DFT results

A complex of a Hf-for-Al substitution and a La-for-Al substitution in α-Al₂O₃ [R3̄c] (lowest-energy structure taken separately for each charge) was studied in DFT-r2SCAN (remark: the supercell may bias an open shell's anisotropy; not checked against measurements), where its lowest eigenvalue of the elastic dipole tensor in charge state -1, with the Fermi level at the VBM (positive for lattice expansion) equals 37.2 eV, its middle of the three eigenvalues of the elastic dipole P, charge state q = -1, Fermi level pinned at the VBM, P > 0 for expansion equals 57.8 eV and its P1 in the -1 charge state for EF = Ev (elastic dipole principal values ordered P1 ≥ P2 ≥ P3, positive for dilatation of the crystal) equals 67.0 eV.